First-principles data

r²SCAN+rVV10 gives one H2O molecule in phosphosilicate glass (P/Si molar ratio 0.125, simulated as Si₃₂P₄O₇₄) (TS geometry at one supercell's bottleneck, ringed by 8 Si and 8 O atoms and centred 1.46 Å from the nearest atom of the empty host, with a closest H–O contact of 1.56 Å) (remark: the glass is a bond-switching model; a lower path may be missing) a highest harmonic frequency of the guest (host atoms fixed) of 3700 cm-1, a 2nd highest harmonic normal-mode frequency of the gas species with the glass network fixed of 3110 cm-1, a 3rd highest harmonic eigenfrequency of the guest with the glass immobilised of 1610 cm-1, a rigid-host harmonic frequency ω of guest mode 4 (in descending order of frequency) of 1030 cm-1, a rigid-host harmonic frequency ω of guest mode 5 (in descending order of frequency) of 740 cm-1 and a rigid-host harmonic frequency ω of guest mode 6 (in descending order of frequency) of 540 cm-1.

r²SCAN+rVV10 gives one HF molecule in amorphous Si₄₂C₁₀O₆₄ cell representing H-free SiOC with 9 at.% C (TS geometry at one supercell's bottleneck, ringed by 9 Si and 9 O atoms and centred 2.42 Å from the nearest atom of the empty host, with a closest H–O contact of 1.57 Å) (remark: the glass is a bond-switching model; for the intact gas, which may also react with the glass) a highest harmonic frequency of the guest (host atoms fixed) of 3570 cm-1, a 2nd highest harmonic normal-mode frequency of the gas species with the glass network fixed of 750 cm-1, a 3rd highest harmonic eigenfrequency of the guest with the glass immobilised of 600 cm-1, a rigid-host harmonic frequency ω of guest mode 4 (in descending order of frequency) of 260 cm-1 and a rigid-host harmonic frequency ω of guest mode 5 (in descending order of frequency) of 110 cm-1.

r²SCAN+rVV10 gives one Cl2 molecule in borophosphosilicate glass (BPSG) with 3 B and 2 P atoms per 14 Si atoms (Si₂₈B₆P₄O₇₅ cell) (most favorable site in one cell, center to nearest glass atom 2.94 Å before insertion, shortest contact after insertion 2.81 Å for Cl–O, no thermal motion) (remark: the glass is a bond-switching model) a highest harmonic frequency of the guest (host atoms fixed) of 520 cm-1, a 2nd highest harmonic normal-mode frequency of the gas species with the glass network fixed of 150 cm-1, a 3rd highest harmonic eigenfrequency of the guest with the glass immobilised of 130 cm-1, a rigid-host harmonic frequency ω of guest mode 4 (in descending order of frequency) of 110 cm-1, a rigid-host harmonic frequency ω of guest mode 5 (in descending order of frequency) of 90 cm-1 and a rigid-host harmonic frequency ω of guest mode 6 (in descending order of frequency) of 80 cm-1.

r²SCAN+rVV10 predicts that one CO2 molecule in porous carbon-doped oxide (SiCOH) with a methyl-to-silicon ratio of 2:3 (Si₂₇C₁₈O₄₅H₅₄ supercell) (most favorable site in one cell, center to nearest glass atom 2.83 Å before insertion, shortest contact after insertion 2.72 Å for O–H, no thermal motion) (remark: the glass is a bond-switching model) has a rigid-host harmonic frequency ω of guest mode 7 (in descending order of frequency) of 80 cm-1, a rigid-host harmonic frequency ω of guest mode 8 (in descending order of frequency) of 60 cm-1 and a rigid-host harmonic frequency ω of guest mode 9 (in descending order of frequency) of 30 cm-1.

r²SCAN+rVV10 gives one CH4 molecule in amorphous SiOCN with 11% H (modelled as Si40O40N18C10H14) (at one cell's bottleneck, in a ring of 11 Si, 2 C, 2 N and 7 O atoms, centred 2.29 Å from the nearest atom of the undisturbed glass, closest contact H to H 1.88 Å, at the transition state) (remark: the glass is a bond-switching model) a highest harmonic frequency of the guest (host atoms fixed) of 3230 cm-1, a 2nd highest harmonic normal-mode frequency of the gas species with the glass network fixed of 3170 cm-1, a 3rd highest harmonic eigenfrequency of the guest with the glass immobilised of 3140 cm-1, a rigid-host harmonic frequency ω of guest mode 4 (in descending order of frequency) of 3030 cm-1, a rigid-host harmonic frequency ω of guest mode 5 (in descending order of frequency) of 1580 cm-1 and a rigid-host harmonic frequency ω of guest mode 6 (in descending order of frequency) of 1540 cm-1.

r²SCAN+rVV10 gives one triplet O2 molecule in bond-switching model of amorphous SiO₂ at normal density (at one cell's bottleneck, in a ring of 7 Si and 7 O atoms, centred 2.46 Å from the nearest atom of the undisturbed glass, closest contact O to O 2.52 Å, at the transition state) (remark: the glass is a bond-switching model; the search can miss sites where the gas takes an electron or reacts) a highest harmonic frequency of the guest (host atoms fixed) of 1620 cm-1, a 2nd highest harmonic normal-mode frequency of the gas species with the glass network fixed of 260 cm-1, a 3rd highest harmonic eigenfrequency of the guest with the glass immobilised of 230 cm-1, a rigid-host harmonic frequency ω of guest mode 4 (in descending order of frequency) of 180 cm-1 and a rigid-host harmonic frequency ω of guest mode 5 (in descending order of frequency) of 180 cm-1.

r²SCAN+rVV10 predicts that one Ne atom in amorphous Si₄₄N₆₂H₂₆ (a model of SiN:H at 20 at.% H concentration) (most favorable site in one cell, center to nearest glass atom 2.18 Å before insertion, shortest contact after insertion 2.26 Å for Ne–H, no thermal motion) (remark: the glass is a bond-switching model) has a highest harmonic frequency of the guest (host atoms fixed) of 150 cm-1, a 2nd highest harmonic normal-mode frequency of the gas species with the glass network fixed of 120 cm-1 and a 3rd highest harmonic eigenfrequency of the guest with the glass immobilised of 60 cm-1.

r²SCAN+rVV10 predicts that one CH4 molecule in a-SiCN:H (39 at.% H, Si₃₆N₂₂C₂₈H₅₄) (one cell's bottleneck site, center-to-nearest-atom distance 1.97 Å in the unperturbed glass, closest contact pair H/H at 1.70 Å, evaluated at the saddle point) (remark: the glass is a bond-switching model) has a highest harmonic frequency of the guest (host atoms fixed) of 3280 cm-1, a 2nd highest harmonic normal-mode frequency of the gas species with the glass network fixed of 3150 cm-1, a 3rd highest harmonic eigenfrequency of the guest with the glass immobilised of 3130 cm-1, a rigid-host harmonic frequency ω of guest mode 4 (in descending order of frequency) of 3020 cm-1, a rigid-host harmonic frequency ω of guest mode 5 (in descending order of frequency) of 1560 cm-1 and a rigid-host harmonic frequency ω of guest mode 6 (in descending order of frequency) of 1550 cm-1.

r²SCAN+rVV10 gives one CH4 molecule in OSG (SiCOH) with a Si-CH₂-Si to Si-O-Si ratio of 1:3 (Si₃₂C₁₆O₄₈H₃₂ cell) (transition state at the bottleneck of one cell, ring of 8 Si, 2 C and 6 O atoms, centered 1.49 Å from the nearest atom of the unperturbed glass, shortest contact H–H 2.07 Å) (remark: the glass is a bond-switching model) a rigid-host harmonic frequency ω of guest mode 7 (in descending order of frequency) of 1350 cm-1, a rigid-host harmonic frequency ω of guest mode 8 (in descending order of frequency) of 1320 cm-1, a rigid-host harmonic frequency ω of guest mode 9 (in descending order of frequency) of 1310 cm-1, a rigid-host harmonic frequency ω of guest mode 10 (in descending order of frequency) of 380 cm-1, a rigid-host harmonic frequency ω of guest mode 11 (in descending order of frequency) of 350 cm-1 and a rigid-host harmonic frequency ω of guest mode 12 (in descending order of frequency) of 280 cm-1.

r²SCAN+rVV10 predicts that one He atom in amorphous carbon-doped silicon oxide (SiCOH) with a methyl/Si molar ratio of unity (represented by Si₂₂C₂₂O₃₃H₆₆) (most favorable site in one cell, center to nearest glass atom 2.59 Å before insertion, shortest contact after insertion 2.62 Å for He–H, no thermal motion) (remark: the glass is a bond-switching model) has a highest harmonic frequency of the guest (host atoms fixed) of 110 cm-1 and a 2nd highest harmonic normal-mode frequency of the gas species with the glass network fixed of 70 cm-1.

r²SCAN+rVV10 predicts that one H2 molecule in a-BN with sp² hybridization (TS geometry at one supercell's bottleneck, ringed by 9 B and 9 N atoms and centred 2.15 Å from the nearest atom of the empty host, with a closest H–N contact of 1.96 Å) (remark: the glass is a bond-switching model; for the intact gas, which may also react with the glass) has a highest harmonic frequency of the guest (host atoms fixed) of 4370 cm-1, a 2nd highest harmonic normal-mode frequency of the gas species with the glass network fixed of 790 cm-1, a 3rd highest harmonic eigenfrequency of the guest with the glass immobilised of 430 cm-1, a rigid-host harmonic frequency ω of guest mode 4 (in descending order of frequency) of 370 cm-1 and a rigid-host harmonic frequency ω of guest mode 5 (in descending order of frequency) of 310 cm-1.

r²SCAN+rVV10 gives one He atom in HfSiO₄ with an amorphous structure (TS at one cell's bottleneck, 2 Hf/4 Si/6 O ring, center 1.93 Å from nearest undisplaced glass atom, min. contact He–O 2.18 Å) (remark: a learned potential made the glass) a highest harmonic frequency of the guest (host atoms fixed) of 590 cm-1 and a 2nd highest harmonic normal-mode frequency of the gas species with the glass network fixed of 260 cm-1.